Re solute atom at the [1$\bar{1}$0]-axis Σ3 symmetric tilt CSL boundary on the (111) plane of bcc Mo, substituting on the most open Mo site, one solute atom per 0.69 nm² / r2SCAN (remark: this method missed its lab check) / energy of the segregated solute minus that of the solute on a substitutional site in bulk Mo -0.14 eV